CoMnNi₂ (Pmmm) (-2.4% biaxial strain in the (001) plane) was studied in DFT-LDA (remark: not the ground state), where its mean density of states in a window of roughly ±0.2 eV centred on E_F equals 1.665 states/eV per atom, its mean Fermi velocity ⟨v_F⟩ equals 1.942 10⁵ m/s, its spin polarisation near the Fermi level equals -17.72 % and its largest local magnetic moment (spin contribution) equals 0.936 μB.

Within GW (G0W0@PBE), TlGaSe2 (I4/mcm) is found to have a calculated bandgap energy of 1.2 eV. Experiment gives TlGaSe2 (C2/c) a band gap of 1.93 eV (indirect).

Within r2SCAN meta-GGA, In₂Ni₂O₅ (Cmc2₁) is found to have a largest local magnetic moment (spin contribution) of 1.630 μB.

Ba2SrSi6N2O12 (P3) (at 12 GPa) was studied in GGA-PBEsol, where its conduction-band effective mass equals 0.53 m_e.

Within GGA-PBE, AsCuV₄ (P4/mcc) is found to have a magnetic moment per atom of 0.1 μ_B/atom.

ordered Al₀.₇₅Ga₀.₂₅N (P3m1) was studied in PET-MAD-S 1.6 (machine-learned potential), where its mean atomic volume equals 11 Å^3/atom.

Within GGA-PBE, Mo₂W (P3̄m1) (+3% uniaxial strain along [0001], other dimensions held) is found to have a calculated bandgap energy of 0.0 eV.

marcasite-type P₂Ru (Pnnm) was studied in GGA-PBE, where its conduction-band effective mass equals 0.71 m_e.